DFT results

HNMe2 adsorbed on Ge(111), with one Cl on each top Ge atom, molecular adsorption, coverage 0.80 nm⁻²; r²SCAN+rVV10 (remark: the gap nearly closes, so it's sensitive to the cell and method); closest-contact distance between adsorbate H and surface Cl atoms not bonded to each other 2.84 Å